1. Co4Si6Ti5Zr (#38): HSE12s theoretical band gap 0.00 eV
2. Cs2TlVSe4 (I-42m), (100) surface, 12.7 Å film: HISS theoretical band gap 2.72 eV
3. Zr2CuZn6 (P-3m1): HSEsol+SOC theoretical band gap 0.00 eV
4. Au2Ga2ScY (#164), (11-20) face, 8.8 Å film: mBEEF theoretical band gap 0.00 eV
5. nickel metavanadate (#38), (0 1 0) face, 8.0 Å film: HSEsol theoretical band gap 1.81 eV
6. S2SnSr (#8), (0 1 0) face, 8.8 Å film: GW (G₀W₀@PBE) theoretical band gap 1.91 eV
7. LaNiP2Rh (#129), (1 0 0) face, 10.2 Å film: r²SCAN theoretical band gap 0.00 eV
8. Al5As2P2Sb (#8): HSE12s theoretical band gap 1.43 eV
9. Co2Ge2Ni5RuSi6 (#1): HISS theoretical band gap 0.00 eV
10. SmCuSb2 (P4/nmm), (100) surface, 4.3 Å film: PBEsol+SOC theoretical band gap 0.00 eV
11. V2Mo (I4/mmm), (110) surface, 8.5 Å film: HSE theoretical band gap 0.00 eV
12. CrF6La (#225), (0 0 1) face, 4.2 Å film: HSE12s theoretical band gap 5.12 eV
13. TaNi2Te2 (Pnma), sheet, 1 layer: r2SCAN+rVV10 theoretical band gap 0.00 eV
14. NiRuY2 (#123), (1 1 0) face, 7.1 Å film: HSE theoretical band gap 0.00 eV
15. CoIr5Cu2Al6 (Pm): PBEsol+DMFT theoretical band gap 0.00 eV
16. Hf2Se3Te (#6), atomically thin sheet, 2 layers: rVV10 (remark: doubtful: the gap is so narrow that the bands may be crossed or inverted) theoretical band gap 0.04 eV